C3F3BrN2S3 (space group P21/m) / rVV10 / lowest zone-centre optic mode frequency (negative when imaginary) 27.19 cm⁻¹
CaZnBiSb (space group I4/mmm), on the lattice of SrZnBiSb / hybrid DFT (HSE06) / theoretical band gap 0.00 eV
AsTe (space group Fm-3m), -0.5% uniaxial strain along [001] / OFR2 / mean atomic volume 25.0 Å3/atom
Pb2Cd2BeSe5 (space group Cm) / MACE-MPA-0 (machine-learned potential) / mean atomic volume 29.5 Å3/atom
hafnium silicate (HfSiO4) (space group F-43m), -1.2% uniaxial strain along [110] / DFT (r2SCAN) / lowest zone-centre optic mode frequency (negative when imaginary) 19.48 cm⁻¹ / average electronic part of the relative permittivity 2.156 / zero-frequency electronic refractive index (directional average) 1.468 [experimental value: unstrained HfSiO4 (phase not stated): electronic permittivity 3.8]
InLaAu2Zn2 (space group C2/m) / SevenNet-l3i5 (machine-learned potential) / B0 74 GPa
ordered MgSi0.5Ge0.5PAs (space group P1), P1 order with 58% unlike pairs / optB86b-vdW (remark: doubtful: it includes the strain energy of another functional's geometry) / energy measured from that of the C2 ordering with an unlike-pair fraction of 67% -0.476 meV per atom
krypton (Kr) (space group Fm-3m), at 2 GPa / rVV10 / mean atomic volume 34.9 Å3/atom
ErV2 (space group P6/mmm) / MS-PBEl / mean atomic volume 18.0 Å3/atom
LiCd2GaS4 (space group I-4) / DFT (PBEsol) / theoretical direct gap Eg,dir 1.915 eV
V4TiC5 (space group R-3m), +2% biaxial strain in the (0001) plane / AM05 / N(E) within ~0.2 eV of EF 0.417 states/eV per atom
LaBi2O4Cl (space group P4/mmm), +0.5% biaxial strain in the (001) plane / PBEsol+D3(BJ)-ATM / CBM effective mass 0.26 m₀
SnPt2S4Se2 (space group P3m1) / rev-vdW-DF2 / theoretical direct gap Eg,dir 0.814 eV
Hg2Cd3S3Se2 (space group R3m) / DFT (r2SCAN) / CBM effective mass 0.05 m₀
Pb4Mg2Se5Te (space group P-3m1), +2.4% biaxial strain in the (11-20) plane / hybrid DFT (HSE06) / εzz (z normal to the (11-20) plane) -1.943 %
Fe5Ir4 (space group I4/mmm), +3.6% shear strain between [110] and [001] / DFT (r2SCAN) (remark: not the ground state) / magnetic moment per atom 1.55 μB per atom
nickel(II) oxide (NiO) (space group Fm-3m), +1.6% biaxial strain in the (001) plane, other dimensions held / revTPSS (remark: not the ground state) / magnetic moment per atom 0.99 μB per atom
MnIn12 (space group Im-3) / DFT (r2SCAN) / R(589 nm) 85.41 % / RI at 589 nm 1.519 / extinction coefficient at 589 nm 5.942 / RI at 193 nm 0.216 / extinction coefficient at 193 nm 1.871
BiTaSe4 (space group C2/m), on the lattice of BiTaS4 / r²SCAN+D3(BJ) / mean NN distance 2.605 angstrom
C2H6N10O2 (space group P-1), +1% biaxial strain in the (001) plane / r²SCAN+D4 / theoretical direct gap Eg,dir 3.663 eV
Nb2Ru (space group P-3m1) / hybrid DFT (HSE06) / N(E) within ~0.2 eV of EF 0.306 states/eV per atom
WPdNi2Ge2 (space group P4mm) / DFT (PBEsol) / lowest zone-centre optic mode frequency (negative when imaginary) 89.30 cm⁻¹
CaNS3 (space group R-3) / rev-vdW-DF2 / mean atomic volume 19.3 Å3/atom
Cu2NiMoO6 (space group R3) / DFT (r2SCAN) / maximum spin magnetic moment on a single atom 1.629 μB